Calculated properties

(110)-oriented monoclinic CsH₂N surface [P2₁/m], d_slab = 9.6 Å; r²SCAN; electron affinity (EA) 0.6 eV
YNbSi [P4/nmm], (001) surface, 15.4 Å film; PBEsol; surface energy 1.0 J m-2
Gd3Ag3SiGe2 [P-6]; SevenNet-0 (machine-learned potential); heat of formation -0.6 eV atom⁻¹
Ta7Nb [I4/mmm], (100) surface, 9.3 Å film; r²SCAN; work function Φ 4.9 eV
rhombohedral Ta₂CSb₂ [R-3m], atomically thin sheet, layer count 2; HSE06+D3(BJ); density of states N(E) averaged over approximately E_F ± 0.2 eV 0.322 states/eV per atom
Mg6TlIn3Ga6 [C2]; MACE-MPA-0 (machine-learned potential); maximum phonon frequency at Γ (simulation cell) 230.6 cm⁻¹; mixing energy relative to Mg₃In₂Ga₃ and Mg₃Tl₂Ga₃ in the Immm structure 2.381 meV/atom
KTl2TaSe4 [I-42m], neutral Se vacancy, 32-atom cell; r²SCAN; average nearest-neighbor outward relaxation at the defect site 0.279 angstrom; max. displacement of host atoms 0.509 angstrom
TaNb8, (100) film, about 10 Å thick, with V for the outermost Nb; r²SCAN; work function Φ 3.5 eV
(10-10)-oriented trigonal MgSc₃In₂ surface [P-3m1], d_slab = 12.9 Å; r2SCAN+D3(BJ); density of states N(E) averaged over approximately E_F ± 0.2 eV 0.876 states/eV per atom
LaCoO3 [Pnma], Cl substituting for O (site 1 of 2), 8.33% Cl; PBEsol; density of states N(E) averaged over approximately E_F ± 0.4 eV 0.574 states/eV per atom; spin polarisation of the electronic states near the Fermi level -45.69 %; net spin magnetization integrated over the cell 5.451 μ_B; maximum local spin moment 1.982 μ_B
tetragonal MnCoGa₂ [I4/mmm], Sn on the Ga site, site fraction 1/16; PBEsol; substitutional energy 1.0 eV
OsBiSe [P21/c], (010) surface, 6.4 Å film; HSE06; electron affinity (EA) 4.2 eV